Computed values

r²SCAN gives CuSc2AsS2 (R3m) a shear modulus of elasticity of 46 GPa and a modulus of elasticity of 117 GPa.